1. Cs<sub>2</sub>Mg<sub>2</sub>KTlTe<sub>4</sub> (Cm), +1.5% shear strain between [100] and [010]: revPBE0 theoretical band gap 3.11 eV
2. Tm<sub>3</sub>PbB (Pm-3m): MVS net magnetic moment 1.18 μB/atom